formula & symmetry & case & method & remark & result \\
\hline
BaZrAs2O8 & P-3 & - & r2SCAN & - & E_f -2.41 eV per atom \\
ordered Mg0.5Cd0.5S & P3m1 & uniaxially strained by -3% along [1-100] & CHGNet 0.3.0+D3(BJ) (machine-learned potential) & without LO-TO splitting & highest-frequency Γ mode without LO–TO splitting 269 cm⁻¹ \\
Eu2HfZrP4 & P2/m & - & PBEsol & not the ground state & mean atomic volume 20.4 Å³ per atom \\
BaSr2Cu & P4mm & - & r2SCAN & - & ρ(300 K) 41.0 uOhm cm \\